Computed values

compound & space group & case & functional & remark & result \\
\hline
CoNiGe$_{4}$ & #166 & neutral germanium-on-cobalt antisite defect, 24 atoms per supercell & optB88-vdW & - & DOS within ~0.4 eV of E$_{F}$ 0.382 states/eV per atom \\
cubic CsO$_{4}$Cl(110) & - & film thickness 5.7 Å & PBE0@PBE & doubtful: the cells may differ in a second way, such as a distortion that only some of them made, so their differences needn't come from the stated change & theoretical band gap 7.75 eV \\